Computed values

formula  symmetry  theory  net spin moment [Bohr magnetons per atom]
Ba3AgTeO6F  P21/m  r2SCAN meta-GGA  0.00
ScHf2ZrN5  Cmcm  r2SCAN meta-GGA  0.00
tetragonal TiZr4CN4  #87  r2SCAN meta-GGA  0.00
monoclinic VSr3O4N  #14  r2SCAN meta-GGA  0.00